{"formula": "Rb2AgFeF6", "sg": "Fm-3m", "case": "mercury atom occupying a silver lattice site (Hg_Ag), site fraction 1/4", "xc": "mBEEF", "remark": "not the ground state", "computed gap between filled and empty levels [eV]": 0.000}
{"formula": "Mg8SiGe3", "sg": "Pm-3m", "case": "neutral native germanium interstitial (Ge_i), simulation box of 24 atoms", "xc": "mBJ", "computed gap between filled and empty levels [eV]": 0.000}
{"formula": "high-pressure clinoenstatite (magnesium metasilicate)", "sg": "C2/c", "case": "antimony atom occupying a silicon lattice site (Sb_Si), site fraction 1/12", "xc": "PBE0", "computed gap between filled and empty levels [eV]": 2.606, "net spin moment of the cell [μB]": 1, "largest spin moment on one atom [μB]": 0.358}
{"formula": "Ga4Al2AsSb5", "sg": "P3m1", "case": "tin atom occupying an antimony lattice site (Sn_Sb) (site 3 of 5), site fraction 1/20", "xc": "PBEsol", "remark": "doubtful: the moment doesn't fit the electron count, so bands are partly filled on this k-mesh", "computed gap between filled and empty levels [eV]": 0.000}
{"formula": "Ag3CuF8", "sg": "R-3m", "case": "zinc atom occupying a copper lattice site (Zn_Cu), site fraction 1/4", "xc": "r²SCAN", "computed gap between filled and empty levels [eV]": 0.000}
{"formula": "wurtzite-stannite Cu2CdSiS4", "case": "vanadium atom occupying a silicon lattice site, site fraction 1/4", "xc": "revPBE0", "computed gap between filled and empty levels [eV]": 1.971, "net spin moment of the cell [μB]": 1, "largest spin moment on one atom [μB]": 1.116}
{"formula": "kesterite AgCuZnSnSe4", "case": "germanium atom occupying a tin lattice site (Ge_Sn), site fraction 1/4", "xc": "r2SCANh", "computed gap between filled and empty levels [eV]": 0.824}
{"formula": "Hg6SSe5", "sg": "P1", "case": "I substituting for Se (site 5 of 5), 1 in 10", "xc": "BEEF-vdW", "computed gap between filled and empty levels [eV]": 0.000}
{"formula": "thortveitite-type indium germanate", "case": "ruthenium atom occupying an indium lattice site (Ru_In), site fraction 1/6", "xc": "HSE06", "computed gap between filled and empty levels [eV]": 1.758, "net spin moment of the cell [μB]": 1, "largest spin moment on one atom [μB]": 0.736}
{"formula": "HSbS2", "sg": "P-1", "case": "neutral vacancy on the hydrogen sublattice (V_H), simulation box of 32 atoms", "xc": "DD-r2SCANH", "computed gap between filled and empty levels [eV]": 0.974, "net spin moment of the cell [μB]": 1, "largest spin moment on one atom [μB]": 0.189}
{"formula": "Ga8P3As5", "sg": "R3m", "case": "neutral P vacancy (site 2 of 3), 48-atom cell", "xc": "PBEsol", "computed gap between filled and empty levels [eV]": 0.000}
{"formula": "epsilon-molybdenum trioxide", "case": "germanium atom occupying a molybdenum lattice site (Ge_Mo), site fraction 1/8", "xc": "LDA", "computed gap between filled and empty levels [eV]": 0.117}
{"formula": "pyrite-type GeN2", "case": "magnesium atom occupying a germanium lattice site (Mg_Ge), 25% Mg doping", "xc": "HSE06", "computed gap between filled and empty levels [eV]": 0.000, "largest spin moment on one atom [μB]": 0.231}
{"formula": "thortveitite-type indium disilicate", "case": "carbon atom occupying an oxygen lattice site (C_O) (site 3 of 3), site fraction 1/28", "xc": "rev-vdW-DF2", "computed gap between filled and empty levels [eV]": 0.706}
{"formula": "laitakarite (Bi4Se3)", "sg": "R-3m", "case": "Ag substituting for Bi (6-fold site), 25% Ag", "xc": "r2SCAN+D4+SOC", "computed gap between filled and empty levels [eV]": 0.000}
{"formula": "chalcopyrite cadmium germanium arsenide", "sg": "I-42d", "xc": "MS1", "computed gap between filled and empty levels [eV]": 0.044}